First-principles data

When C21H16O2S (P1) is calculated with r2SCAN+rVV10, the distance to the next valence band is 0.02 eV. We ran r²SCAN on TeO2 (Fdd2) and found that its distance to the next valence band is 0.00 eV.